Computed values

| compound | symmetry | case | measured | method | remark | result |
|---|---|---|---|---|---|---|
| rhombohedral CdAl₂SO₃ | R-3m | Ag_Cd, 1 out of 4 | - | r²SCAN | - | a-axis lattice constant 6.280 Å; lattice parameter c 15.11 Å; avg. dopant–NN distance (4 neighbors) 2.225 Å; relative change in volume per atom -0.518 % |
| zinc-blende Si₀.₅Ge₀.₅ | F-43m | - | - | GGA-PBE | - | a-axis lattice constant 5.612 Å; theoretical density 3.784 g/cm3; mean nearest-neighbor separation 2.430 Å; minimum pair distance r_min (H atoms omitted) 2.430 Å |
| MgYTl | P-62m | (10-10) surface, 13.1 Å film | - | GGA-PBE | - | density of states within about 0.2 eV of the Fermi energy 0.661 states/eV per atom |
| zinc-blende GaAs | F-43m | (110) surface, 22.4 Å film | electron affinity 4.07 eV (single crystal, (110) face, photoelectric threshold minus gap) | LDA | - | CBM depth below vacuum 4.67 eV |
| SnZnSe2 | R3m | sheet, 1 layer | - | PBE0@PBE | doubtful | CBM depth below vacuum 3.49 eV |
| rhombohedral InAlNSb | R3m | O_N, 1 out of 7 | - | GGA-PBE | doubtful: it includes the strain energy of another functional's geometry | ΔE_sub -2.29 eV |
| orthorhombic ordered CsAuBr₁.₅Cl₁.₅ | Fmm2 | - | - | LDA | - | theoretical largest gap near E_F 1.455 eV; theoretical ε(lowest unoccupied) − ε(highest occupied) 0.925 eV |
| δ-tungsten mononitride(11-20) surface | P-6m2 | 5.7 Å thick | - | GGA-PBE | - | E_surf 1.66 J/m2 |
| orthorhombic ordered Hf₀.₅Zr₀.₅H₂ | Imma | Vac_H× (next to 6 H, 3 Hf and 1 Zr), 24-atom host supercell, chemical potentials taken from the elemental phases | - | r²SCAN | - | ΔE_f 0.77 eV |
| Al8Sb3As3Bi2 | Fmm2 | - | - | mBJ | - | theoretical band-gap energy 1.13 eV |
| In3Al2GaP5As | P1 | - | - | GGA-PBE | - | ΔH_mix relative to In₃Ga₃P₅As (Cm) and In₃Al₃P₅As (Cm) 0.948 meV per atom |
| zinc-blende aluminum antimonide(110) surface | - | 13.1 Å thick | - | SevenNet-l3i5 (machine-learned potential) | - | E_surf 0.47 J/m2 |